formula	symmetry	case	functional	result
Li₃GaP₂O₈	C2/m, monoclinic	-	GGA-PBEsol	wavenumber of the lowest-lying optical phonon at the Brillouin zone centre (negative if imaginary) 146.3 1/cm; average ε∞ 3.043; static refractive index n(0) averaged over directions 1.744
RhAg4	I4/m	+2.4% uniaxial strain along [001], other dimensions held	HSE	wavenumber of the lowest-lying optical phonon at the Brillouin zone centre (negative if imaginary) 97.90 1/cm